Simulation summary

Compound & System & Theory & Remark & Core-level Ti 2p3/2 binding-energy shift (relative to Ti bonded to 3 N and 5 C in gaseous TiCp(NMe2)3, after adding the adsorbate-free surface's work function) [eV] \\
\hline
NH-terminated TiN(111) (1 ML of NH on the sites of the next N layer) & Ti atom (in C7H13N2Ti; bonded to 2 N and 5 C, and to N of the surface) of the adsorbed product of the step N-Ti(C5H5)(NMe2)2* + NH3 → N-Ti(C5H5)(NH2)(NMe2)* + HNMe2 (earlier: TiCp(NMe2)3 binds at N-H and loses NMe2 as HNMe2), surface coverage 1.08 nm⁻² & PBEsol ΔSCF on r2SCAN+rVV10 geometries & not checked against measurements; an idealized termination; the product may have lower forms; less sure for a transition metal in a compound & -2.33 \\